Calculated properties

an extra Ir atom in hydrogenated amorphous silicon carbonitride (SiCN:H) with 21% H, charge 0, mean over cells; DD-PBE0 on r2SCAN geometries (remark: not checked against measurements; the glass is a bond-switching model; charge or spin leaves the guest in some cells; the guest binds to a flaw of the glass in some cells; the glass settles at the lowest site, which raises the barrier; a lower path may be missing); activation barrier for moving 10 Å from the ground-state site 5.15 eV
CH(CH2CH3)CH2CH2CH2CH2 ring adsorbed on Ir(100); detailed balance with unit sticking on optB88-vdW//rev-vdW-DF2 (remark: the same calculation in rev-vdW-DF2 missed its lab check on binding energies); log10 k_des(200 °C) in s⁻¹ 5.7; log10 k_des(300 °C) in s⁻¹ 7.6; log10 k_des(400 °C) in s⁻¹ 9.0
α-cristobalite SiO2(101) with 4.9 Si-CH3 per nm², etch step (*O)3Si(CH3) + HF(g) → (*O)2SiF(CH3) + *OH (HF breaking the Si-O back bond), 1.63 nm² cell; HSE06-D3(BJ)//r2SCAN+rVV10 with a ωB97M-V cluster correction (remark: r2SCAN+rVV10 missed its lab check on barriers; a higher saddle may lie on the way; the saddle covers only a later part of the step); Ea (from the adsorbed state) 1.29 eV; ΔETS vs. isolated reactants 0.90 eV
a Si dangling bond (backed by two Si and one O) near the interface of SiO2 on Si(001), 1.2 Å into the Si from interface 1, total charge +1, reaction: Si-H + H in a bond of the channel → bare Si + H2; DFT-HSE06 (remark: one path at one site in one model; the reactants have a lower arrangement; this method missed its lab check); ETS − EIS 1.14 eV; reaction energy (negative = exothermic) 0.38 eV
polar orthorhombic (Pca21) ZrO2 with Ca on 3.12% of the cation sites and W on 3.12% of the cation sites, stress-free, one quasi-random Zr30CaWO64 cell; DFT (LDA) (remark: not checked against measurements); mean electronic dielectric constant 5.54
zinc-blende SiGe, Cu on the Si site, an ordered alloy, net spin 0 μB at charge -1 and 1 μB at charge -2; DD-r2SCAN (remark: the spin is unsure); generalized coordinate change ΔQ, charge states -1/-2 1.61 amu^½ Å; peak atomic displacement for the -1/-2 charge-state pair 0.07 angstrom
adsorbate-free Al(111) surface, ordered monolayer of the phosphonic acid C18H39O3P (R-PO(OH)2 → RPO3* + H2, R = octadecyl), 4.15 molecules per nm², 2 per cell; r2SCAN+rVV10 on rev-vdW-DF2 geometries (remark: not checked against measurements); bare-substrate work function 4.15 eV
the gas-phase dissociative electron attachment e⁻ + SnMe3(NCO) → SnMe3 + NCO⁻; CCSD(T)//ωB97X-D3(BJ) (remark: not checked against measurements); thermochemical threshold at 0 K 0.70 eV
In3AlAs4 (P-43m, No. 215), Be on the In site, an ordered alloy; HSE06 + a hydrogenic model with r2SCAN's band mass (remark: spin-orbit coupling matters here, and is left out; not checked against measurements); (−/0) acceptor level above the valence band 0.04 eV; (−/0) acceptor level below the conduction band 0.99 eV
amorphous In-Ga-Zn oxide (In:Ga:Zn = 1:1:2), Ga atom (bonded to 4 O; 3.98 Å from the defect) at interstitial H (charge +1; as a hydroxyl; nearest metals Zn at 2.4 Å, Zn at 2.6 Å, Zn at 2.8 Å, Ga at 2.9 Å and In at 3.0 Å); DFT-r2SCAN (remark: such values missed their lab check; a learned potential made the glass; includes a lasting rearrangement of the glass); ⁷¹Ga quadrupolar coupling constant C_Q 11.4 MHz; electric field gradient asymmetry parameter 0.86
Ru replacing Si at the (101) twin boundary in C54-phase TiSi2, one solute atom per 0.80 nm², with a the shortest axis and c the longest; DFT-r2SCAN (remark: not checked against measurements; the host has moments that may be an artifact); ΔW_sep per solute atom (Rice-Wang), solute at the most stable site of either fracture surface, negative for embrittlement -0.57 eV; ΔW_sep (solute at its lowest-energy fracture-surface site) -0.11 J m-2; fracture-surface segregation energy, lowest over the sites of both surfaces, relative to substitutional solute in bulk TiSi2 (negative = attractive) -1.67 eV
the gas-phase protolysis Ni(EtCp)2 + HI → Ni(EtCp)I + EtCpH, EtCpH: 1-ethylcyclopentadiene; ωB97X-D3(BJ); transition-state entropy relative to the separated reactants at 298 K and 1 bar for the triplet pathway -152.7 J/(mol K); zero-point energy contribution to the activation enthalpy relative to the separated reactants on the triplet pathway 0.5 kJ mol⁻¹
gaseous Hf(OMe)4(PMe3), name: tetramethoxo(trimethylphosphine)hafnium; G0W0@ωB97X-D3(BJ)//ωB97X-D3(BJ) (remark: not checked against measurements); binding energy of occupied level 1, counted from the highest, with levels of like energy grouped 8.9 eV; binding energy of occupied level 2, counted from the highest, with levels of like energy grouped 9.5 eV; binding energy of occupied level 3, counted from the highest, with levels of like energy grouped 10.0 eV; binding energy of occupied level 4, counted from the highest, with levels of like energy grouped 10.5 eV; binding energy of occupied level 5, counted from the highest, with levels of like energy grouped 10.6 eV; binding energy of occupied level 6, counted from the highest, with levels of like energy grouped 12.1 eV
gas-phase reaction CuCp(PF3) → CuCp + PF3; ωB97M-V//PBE0-D3(BJ) (remark: this method missed its lab check; unsure, as CCSD(T) disagrees); ΔGr at 700 K and 1 bar 49 kJ mol⁻¹
CH3CH2CH2C* → CH3CH2CHC* + H* on Si-terminated HfSi(210) (b < c < a); r2SCAN+rVV10//rev-vdW-DF2 (remark: the same calculation in rev-vdW-DF2 missed its lab check); forward barrier Ea,fwd, referenced to the adsorbed reactant 0.60 eV
amorphous Al2O3 on β-Ga2O3(-201), O atom (bonded to 2 Al at 1.76 to 1.78 Å and 1 Ga at 2.22 Å; 4.6 Å from the defect's centre; 1.0 Å into the amorphous Al2O3 from the interface) at an O vacancy (charge 0; 0.8 Å into the β-Ga2O3 from the interface) in a stack; HSE06 ΔSCF (remark: atoms' shifts narrowly missed their lab check; one small model of the interface; the glass has partly ordered); O 1s core-level shift (CLS) referenced to the same atom in the defect-free cell 0.01 eV